Calculated properties

* CsBe4As3 in P4/mmm: DFT-r2SCAN elastic tensor component C13 22.50 GPa, elastic tensor component C33 79.51 GPa, elastic tensor component C44 33.15 GPa, Voigt-Reuss-Hill Poisson ratio ν_VRH 0.201, longitudinal sound velocity vl (polycrystalline) 4.799 km/s, transverse sound velocity vt of the polycrystalline aggregate 2.937 km/s
* COS in R3m, #160: rVV10 elastic tensor component C13 1.80 GPa, elastic tensor component C33 38.36 GPa, elastic tensor component C44 2.62 GPa, Voigt-Reuss-Hill Poisson ratio ν_VRH 0.286
* KLuS2 in R-3m, #166: DFT-r2SCAN elastic tensor component C13 25.95 GPa, elastic tensor component C33 85.67 GPa, elastic tensor component C44 31.24 GPa, Voigt-Reuss-Hill Poisson ratio ν_VRH 0.227, longitudinal sound velocity vl (polycrystalline) 4.494 km/s, transverse sound velocity vt of the polycrystalline aggregate 2.672 km/s
* TiPtAl2 in P4/mmm: DFT-r2SCAN elastic tensor component C13 134.3 GPa, elastic tensor component C33 184.4 GPa, elastic tensor component C44 115.7 GPa, Voigt-Reuss-Hill Poisson ratio ν_VRH 0.309, longitudinal sound velocity vl (polycrystalline) 5.453 km/s, transverse sound velocity vt of the polycrystalline aggregate 2.867 km/s